First-principles data

Formula; System; Theory; Remark; Quadrupole coupling C_Q of ¹¹⁵In [MHz]
amorphous phase of In-Ga-Zn-O with 4:1:1 cation stoichiometry; In atom (bonded to 6 O at 2.08 to 2.30 Å), defect-free quenched configuration #7; r²SCAN with semicore states; "such values missed their lab check, which had only other elements; a learned potential made the glass"; 143
a-InGaO (In:Ga = 2:1); "In atom (bonded to 5 O; to 6 O without the defect; 3.67 Å from the defect) at an O vacancy holding one H (charge -1; as H on metal; the missing O was bonded to 2 In and 2 Ga; nearest metals In at 1.9 Å, Ga at 2.1 Å, In at 2.2 Å, Ga at 2.3 Å and Ga at 3.4 Å)"; LAK on r²SCAN geometries; "such values missed their lab check, which had only other elements; a learned potential made the glass; it may ionize in a larger cell; metals trap two of the electrons, and in HSE06 such forms are almost never as stable as charge +1; includes a lasting rearrangement of the glass"; 301
amorphous phase of In-Ga-Zn-O with 3:2:1 cation stoichiometry; "In atom (bonded to 5 O; 3.95 Å from the defect) at an O vacancy holding one H (charge -1; as H on metal; the missing O was bonded to 2 In, 1 Ga and 1 Zn; nearest metals Ga at 2.1 Å, In at 2.1 Å, Zn at 2.5 Å, In at 2.5 Å and In at 3.6 Å)"; LAK on r²SCAN geometries; "such values missed their lab check, which had only other elements; a learned potential made the glass; metals trap two of the electrons, and in HSE06 such forms are almost never as stable as charge +1; includes a lasting rearrangement of the glass"; 241
a-InZnO (In:Zn = 5:1); "In atom (bonded to 5 O; 3.62 Å from the defect) at an O vacancy with one H 2.3 Å away (charge -1; as H on metal; the missing O was bonded to 1 In and 2 Zn; the metals nearest to the vacant site are Zn at 1.5 Å, Zn at 1.6 Å, In at 1.8 Å, In at 3.0 Å and In at 3.7 Å)"; HSE06 on r²SCAN geometries; "such values missed their lab check, which had only other elements; a learned potential made the glass; it may ionize in a larger cell; metals trap two of the electrons, and in HSE06 such forms are almost never as stable as charge +1"; 120